Computed values

Formula & Space group & Theory & Result \\
\hline
Bi2CdS4 (bismuth cadmium sulfide) & C2/m, #12 & r2SCAN+rVV10 & theoretical least direct gap 1.77 eV \\
Li2BaCl4 (lithium barium chloride) & I422, #97 & r2SCAN0 & theoretical least direct gap 7.57 eV; density 2.79 g/cm³; energy above competing phases 53 meV/atom \\
Ca3GeS5 & Pnma & r2SCAN & theoretical least direct gap 0.47 eV \\
Ba4CoFeN4 (barium cobalt iron nitride) & Pnma, #62 & r2SCAN & theoretical least direct gap 0.23 eV \\